Compound, Symmetry, Case, Method, Vacuum work function [eV]
AuCu2(001), I4_1/amd, 17.2 Å film, v2-sregTM, 4.85